DFT results

crystal & theory & remark & reaction threshold energy from thermochemistry at 0 K [eV] \\
\hline
the gas-phase dissociative electron attachment e⁻ + CH2I → CHI + H⁻ & CCSD(T)//ωB97X-D3(BJ) & not checked against measurements; a ground state's spin is unsure; spin-contaminated & 3.67 \\